inward migration of atomic phosphorus at the (111) surface of molybdenum (1.9 P nm⁻², incorporation from the most stable surface site into the most stable subsurface site (2.15–4.3 Å deep)) was studied in BEEF-vdW + harmonic transition-state theory on rescaled rev-vdW-DF2 geometries and vibrations (remark: not checked against measurements; run without spin, though it may be magnetic; the saddle leads to a state with a displaced host atom), where its log10 of the rate constant in s⁻¹ (200 °C) equals -48.0, its log10 of the rate constant in s⁻¹ (300 °C) equals -37.6 and its log10 of the rate constant in s⁻¹ (400 °C) equals -30.2.
Within rev-vdW-DF2 + harmonic transition-state theory, outward diffusion of O at the Mo/Si-terminated tetragonal MoSi2(110) surface (1.9 O atoms/nm², from its most stable site 2.15 to 4.3 Å deep to that up to 2.15 Å deep) (remark: not checked against measurements) is found to have a log10 of the rate constant in s⁻¹ (200 °C) of 4.8, a log10 of the rate constant in s⁻¹ (300 °C) of 6.2 and a log10 of the rate constant in s⁻¹ (400 °C) of 7.3.